body-centered cubic V by WC => mean density of states in a window of roughly ±0.2 eV centred on E_F 1.793 states/eV per atom, average Fermi velocity 3.920 10⁵ m/s
InGaAl2P4 (#156), (11-20) facet, 3.9 Å thick film by SCAN => ionization energy 6.07 eV
Fe3Ni (#65), (010) facet, 5.8 Å thick film by DFT (PBEsol) => WF 4.92 eV
CuCrS2 (#160), lead incorporated on the chromium sublattice (Pb_Cr), 1 out of 7 by r2SCAN meta-GGA => total spin moment per cell 17 μB, highest spin moment of any atom 3.037 μB